| formula | case | theory | remark | EB vs. free NH2 radical, positive if bound, constant charge 0 [eV] | energy released on binding a free NH2 radical, EF at the VBM of Si [eV] | ΔEb (positive if bound) vs. free •NH2, EF = (E_VBM + E_CBM)/2 of Si [eV] | binding energy relative to an isolated NH2 radical (positive if bound), EF at the Si conduction-band minimum [eV] |
|---|---|---|---|---|---|---|---|
| Si dangling bond (backed by three O) with added NH2 near the interface of SiO2 on Si(110) | a-SiO2 side of interface 2, d = 4.3 Å | HISS | one site in one model; the site was built around H, so may be tight; a lower structure may be missing; not checked against measurements | 5.09 | 4.00 | 4.71 | 5.09 |